Formula; Case; Functional; Remark; Result
amorphous SiO2 with 4.1 OH per 100 Å² of surface; "reaction Ru(tmm)(CO)3 → Ru(tmm)(CO)2* + CO (Ru(tmm)(CO)3 = tricarbonyl(trimethylenemethane)ruthenium) at a full inhibitor layer of trimethoxy(propyl)silane (bound by Si(nPr)(OMe)3 + H* → SiC5H13O2* + CH4O; 2.8 per nm²), less one molecule per cell,, A = 1.45 nm², P = 10 Pa"; transition-state theory on HSE06-D3(BJ)//r2SCAN+rVV10; "not checked against measurements; an unconfirmed saddle; one patch of a glass that a learned potential made; the separated products may be too high; the slab has a lower form; with estimated vibrations"; "log10 of the net rate per site in s⁻¹, ignoring competing reactions (150 °C) -15.6; log10 of the net rate per site in s⁻¹, ignoring competing reactions (250 °C) -13.0; log10 of the net rate per site in s⁻¹, ignoring competing reactions (350 °C) -11.2"
a-Si3N4 with 4.3 NH2/nm² and 4.3 NH/nm²; reaction N-H* + SiMe3(NEt2) → N-SiMe3* + HNEt2 (SiMe3(NEt2) = (diethylamino)trimethylsilane), A = 1.16 nm², P = 10 Pa; transition-state theory on rev-vdW-DF2//r2SCAN+rVV10; "this method missed its lab check on sticking probabilities; its edge-sharing tetrahedra may be unusually reactive; one patch of a glass that a learned potential made; the slab has a lower form"; "log10 of the net rate per site in s⁻¹, ignoring competing reactions (150 °C) -13.0; log10 of the net rate per site in s⁻¹, ignoring competing reactions (250 °C) -11.2; log10 of the net rate per site in s⁻¹, ignoring competing reactions (350 °C) -9.9; log10 of the net rate per site in s⁻¹, ignoring competing reactions (450 °C) -9.0"